First-principles data

r2SCAN run on Cs2W2O7 (space group C2/c) finished: ion-clamped dielectric constant = 2.60, min ω_opt(Γ) = -16 1/cm, maximum zone-center phonon frequency with LO-TO splitting = 983 1/cm
r2SCAN run on calcium metaphosphate (CaP2O6) (space group C2/c) finished: ion-clamped dielectric constant = 2.36, min ω_opt(Γ) = 69 1/cm, maximum zone-center phonon frequency with LO-TO splitting = 1353 1/cm
r2SCAN run on HgAlS2 (space group C2/m) finished: ion-clamped dielectric constant = 5.89
r2SCAN run on BeP2N4 (space group Fd-3m) finished: ion-clamped dielectric constant = 5.02, min ω_opt(Γ) = 338 1/cm, maximum zone-center phonon frequency with LO-TO splitting = 1065 1/cm